DFT results

crystal & symmetry & experimental value & theory & static dielectric constant κ \\
\hline
CaMgOsH6 & F-43m & - & r2SCAN meta-GGA & 15.8 \\
In5LiTe8 & P-42m, no. 111 & - & r²SCAN+rVV10 & 11.6 \\
CsTiF5 & P4/m & - & r2SCAN meta-GGA & 12.7 \\
Y2Zr3O9 & P1 & - & r2SCAN meta-GGA & 29.7 \\
AlS2CN & P2_1/m, no. 11 & - & DFT-LDA & 12.2 \\
NiHfSe2 & P3m1 & - & r2SCAN meta-GGA & 11.9 \\
PbTeF6 & Fdd2, no. 43 & - & r2SCAN meta-GGA & 17.9 \\
NbO2(ClO2) & P21 & - & r²SCAN+rVV10 & 35.1 \\
half-Heusler PtScSb & F-43m, no. 216 & - & r2SCAN meta-GGA & 18.7 \\
zinc indium telluride (ZnIn2Te4) & I-4, no. 82 & - & r²SCAN+rVV10 & 11.7 \\
Zr3K2OF12 & R-3m, no. 166 & - & r2SCAN meta-GGA & 9.8 \\
Ag5PS4Cl2 & Amm2, no. 38 & - & r2SCAN meta-GGA & 12.7 \\
cadmium metaarsenate (CdAs2O6) & P-31m, no. 162 & - & r2SCAN meta-GGA & 10.5 \\
strontium plumbate (SrPbO3) & R3c, no. 161 & - & r2SCAN meta-GGA & 22.3 \\
vanadium(V) oxide (V2O5) & C2/m, no. 12 & V2O5 (Pmmn): static permittivity = 13.84 & r²SCAN+rVV10 & 17.5 \\
LuTlS2 & R-3m, no. 166 & - & r²SCAN+rVV10 & 22.4 \\